{"formula": "rhombohedral Zn₃GaAlO₆", "sg": "R3m", "xc": "SevenNet-0 (machine-learned potential)", "Voigt–Reuss–Hill shear modulus [GPa]": 44.52, "Hill-averaged Young's modulus [GPa]": 122.1, "elastic constant C11 [GPa]": 215.7, "elastic constant C12 [GPa]": 150.8, "elastic constant C13 [GPa]": 102.6, "elastic constant C33 [GPa]": 274.8}